Computed values

Calculations on the reaction CHCCCHCHC* → CHCHCCCH* + C* on Ni/Si-terminated NiSi(111) with optB88-vdW//rev-vdW-DF2 (remark: not checked against measurements; the surface itself rearranges) yield a reaction energy (each species adsorbed separately) of 0.02 eV.